Calculations on monoclinic Li2FeSnO4 (C2/c) with r2SCAN+U yield a density of 5.13 g/cm³ and a ΔE vs. competing phases of 36 meV atom⁻¹. With r2SCAN+rVV10, we obtain for monoclinic LiLuBr4 (P2/c) a density of 4.99 g/cm³, a ΔE vs. competing phases of 21 meV atom⁻¹ and a cohesive energy E_c of 3.95 eV atom⁻¹.